Simulation summary

[r2SCAN meta-GGA] CuAu-ordered GaAlAs2 (P-4m2), Ru(Al), alloy with ordered site occupancies (remark: this charge state isn't settled): nearest-neighbour distance d_NN of Ru (neighbour: As), charge -1 = 2.39 Å, Δr(Ru) from the lattice site, q = -1 = 0.02 Å